Computed values

cubic B6Ni20Zr3 (No. 225) was studied in r2SCAN, where its Zr root mean square displacement (1D RMSD) at 298 K equals 0.064 Å, its Ni root mean square displacement (1D RMSD) at 298 K equals 0.067 Å and its B root mean square displacement (1D RMSD) at 298 K equals 0.075 Å.
La4VOSe6 (P63mc) was studied in r2SCAN, where its La root mean square displacement (1D RMSD) at 298 K equals 0.113 Å, its V root mean square displacement (1D RMSD) at 298 K equals 0.090 Å, its O root mean square displacement (1D RMSD) at 298 K equals 0.092 Å and its Se root mean square displacement (1D RMSD) at 298 K equals 0.103 Å.
fcc Rh was studied in r2SCAN, where its Rh root mean square displacement (1D RMSD) at 298 K equals 0.059 Å.
Within r2SCAN, hexagonal CuPSr (No. 194) is found to have a Sr root mean square displacement (1D RMSD) at 298 K of 0.086 Å, a Cu root mean square displacement (1D RMSD) at 298 K of 0.090 Å and a P root mean square displacement (1D RMSD) at 298 K of 0.082 Å.
orthorhombic BaGeSe2 (No. 26) was studied in r2SCAN+rVV10, where its Ba root mean square displacement (1D RMSD) at 298 K equals 0.106 Å, its Ge root mean square displacement (1D RMSD) at 298 K equals 0.125 Å and its Se root mean square displacement (1D RMSD) at 298 K equals 0.116 Å.
triclinic CaPO3F·2H2O (No. 2) was studied in r2SCAN+rVV10, where its Ca root mean square displacement (1D RMSD) at 298 K equals 0.100 Å, its H root mean square displacement (1D RMSD) at 298 K equals 0.181 Å, its P root mean square displacement (1D RMSD) at 298 K equals 0.096 Å, its O root mean square displacement (1D RMSD) at 298 K equals 0.127 Å and its F root mean square displacement (1D RMSD) at 298 K equals 0.146 Å.
Within r2SCAN, monoclinic KHC3O2 (No. 14) is found to have a K root mean square displacement (1D RMSD) at 298 K of 0.155 Å, a H root mean square displacement (1D RMSD) at 298 K of 0.202 Å, a C root mean square displacement (1D RMSD) at 298 K of 0.139 Å and an O root mean square displacement (1D RMSD) at 298 K of 0.162 Å.
Within r2SCAN, α-GeN2Sr2 is found to have a Sr root mean square displacement (1D RMSD) at 298 K of 0.085 Å, a Ge root mean square displacement (1D RMSD) at 298 K of 0.084 Å and a N root mean square displacement (1D RMSD) at 298 K of 0.091 Å.